Simulation summary

We ran HSE06-D3(BJ) on r2SCAN+rVV10 geometries on a parallel bilayer of MoSi2N4 in AbBcBbA AbBcBbA stacking (P = 1 GPa along the layer normal, ABC notation starting at the bottom, uppercase for anion sites) (remark: not checked against measurements; sensitive to the layer spacing, which this method didn't relax) and found that its energy (enthalpy) relative to AbBcBbA BcCaCcB stacking is 107.74 meV per unit cell.

We ran optB86b-vdW on a parallel bilayer of WSi2N4 in AbBcBbA AbBcBbA stacking (P = 4 GPa along the layer normal, ABC notation starting at the bottom, uppercase for anion sites) (remark: not checked against measurements) and found that its energy (enthalpy) relative to AbBcBbA BcCaCcB stacking is 139.61 meV per unit cell and its interlayer separation measured between the facing planes of atoms is 3.137 Å.